First-principles data

m-HfO₂, Ba_Hf, charge -1, spin 1/2, about C1 symmetry, nucleus: Hf with 7 O at 1.98 to 2.33 Å, 2.28 Å from the atom with the most spin
functional: PBEsol on HSE06 geometries
remark: this charge is never the stable one; the isotropic part lacks core polarization
¹⁷⁷Hf Fermi contact hyperfine interaction: -15.2 MHz
¹⁷⁷Hf anisotropic hyperfine parameter b (A∥ = a + 2b): -0.41 MHz